Computed values

compound & symmetry & system & theory & remark & ΔE_sub [eV] \\
\hline
Ge3Si & P3m1, trigonal & substitutional Bi on the Si site (Bi_Si) (site 1 of 4), site fraction 1/12 & GAM & doubtful: it includes the strain energy of another functional's geometry & 1.05 \\
Y2ScZn & P4mm & Ca substituting for Y (next to 1 Sc, 8 Y and 4 Zn), 1 in 16 & r²SCAN+SOC & doubtful: it includes the strain energy of another functional's geometry & 0.33 \\